{"formula": "originally bare MgO(100) in which 0.7 O per nm² were replaced by 2 F apiece", "case": "surface area of 1.41 nm² per cell", "xc": "r2SCAN+rVV10", "valence band maximum of the slab's upper half relative to vacuum [eV]": -5.85, "lowest unoccupied eigenvalue of the upper half of the slab, aligned to the vacuum level [eV]": -1.72}
{"formula": "AlN(10-10), with one NH2 on each top Al and one H on each top N, after adsorbing 8.6 HF per nm²", "case": "surface area of 0.93 nm² per cell", "xc": "r2SCAN+rVV10", "remark": "a rebuilt layer, which a real surface needn't reach", "valence band maximum of the slab's upper half relative to vacuum [eV]": -5.23, "lowest unoccupied eigenvalue of the upper half of the slab, aligned to the vacuum level [eV]": -0.70}
{"formula": "initially bare monoclinic HfO2(-111), after replacing 6.9 O per nm² by S", "case": "1.31 nm² cell", "xc": "HSE06//r2SCAN+rVV10", "remark": "a rebuilt layer, which a real surface needn't reach", "valence band maximum of the slab's upper half relative to vacuum [eV]": -7.49, "lowest unoccupied eigenvalue of the upper half of the slab, aligned to the vacuum level [eV]": -3.77}
{"formula": "a rearranged form of fluorinated monoclinic ZrO2(-111), with F, after adsorbing 6.0 HF per nm²", "case": "1.33 nm² cell", "xc": "HSE06//r2SCAN+rVV10", "remark": "a rebuilt layer, which a real surface needn't reach", "valence band maximum of the slab's upper half relative to vacuum [eV]": -9.93, "lowest unoccupied eigenvalue of the upper half of the slab, aligned to the vacuum level [eV]": -4.36}